With rev-vdW-DF2, we obtain for the surface step HCOOH* + Cl* → HCOO* + HCl* on an Ru(0001) slab carrying 5.9 preadsorbed Cl atoms per nm² (supercell area of 1.02 nm²) (remark: this method missed its lab check on clean surfaces' barriers; the saddle is mainly another motion than the bond's breaking) an activation barrier from the separately adsorbed reactants of 0.88 eV, a reverse activation barrier from the separately adsorbed products of 0.57 eV and an energy of the transition state less that on the clean surface, both relative to the gas of 0.57 eV. With RPBE//rev-vdW-DF2, we obtain for the reaction cyclo[CH(O)CHCH2CH2CHCH]* + O* → cyclo[CH(O)CHCHCH2CHCH]* + OH* on Ir(100) an activation barrier from the separately adsorbed reactants of 1.16 eV. Calculations on the reaction cyclo[CH(O)CHCHCH2CHCH]* + O* → cyclo[CH(O)CHCHCHCHCH]* + OH* on Rh(100) with r²SCAN+rVV10//rev-vdW-DF2 (remark: the same calculation in rev-vdW-DF2 missed its lab check) yield an activation barrier from the separately adsorbed reactants of 1.10 eV. With RPBE//rev-vdW-DF2, we obtain for Ni(CH2CHCH2)(ads) + H(ads) → Ni(ads) + CH3CHCH2(ads) on Al-terminated Ni2Al3(10-11) (remark: the surface itself rearranges; the saddle is only one stage's, and another may be higher; DFT didn't follow the whole path) an activation barrier from the separately adsorbed reactants of 1.41 eV. Calculations on the surface step CH3CH2OH* + O* → CH3CH2O* + OH* on an Mo(110) slab carrying 10.7 preadsorbed O atoms per nm² (supercell area of 1.12 nm²) with r²SCAN+rVV10//rev-vdW-DF2 (remark: the same calculation in rev-vdW-DF2 missed its lab check on clean surfaces' barriers; the layer has a lower arrangement that the search missed; the layer rearranges into a higher form than its reference, and a lower one may exist) yield an activation barrier from the separately adsorbed reactants of 0.69 eV, a reverse activation barrier from the separately adsorbed products of 1.43 eV and an energy of the transition state less that on the clean surface, both relative to the gas of 0.77 eV. With rev-vdW-DF2, we obtain for the reaction ZrHCp2Cl* + H* → ZrCp2Cl* + H2* on Al-terminated D023-ZrAl3(110) (remark: this method missed its lab check) an activation barrier from the separately adsorbed reactants of 1.15 eV. Calculations on the reaction NH3* + F* → NH2* + HF* on Al/Cu-terminated θ-CuAl2(101) with RPBE//rev-vdW-DF2 (remark: a lower minimum lies just before the saddle) yield an activation barrier from the separately adsorbed reactants of 1.36 eV. With RPBE//rev-vdW-DF2, we obtain for the reaction NH3* + O* → NH2* + OH* on Mo/Si-terminated tetragonal MoSi2(110) an activation barrier from the separately adsorbed reactants of 1.06 eV. Calculations on the reaction Ni(CH2CHCH2)(Cp)* + H* → Ni(CH2CHCH2)* + CpH* on Ni/Si-terminated NiSi(010) (axes b < a < c) with r²SCAN+rVV10//rev-vdW-DF2 (remark: the same calculation in rev-vdW-DF2 missed its lab check; the saddle is only one stage's, and another may be higher; DFT didn't follow the whole path) yield an activation barrier from the separately adsorbed reactants of 1.30 eV.